DFT results

diamond cubic Si, F–O complex (F_i–O_i), charge +1, C1 but nearly Cs symmetry, local vibrational mode: the 2nd highest of 3
functional: RPBE at r2SCAN's lattice
harmonic frequency calculated in the 64-atom host supercell with one k-point: 696 1/cm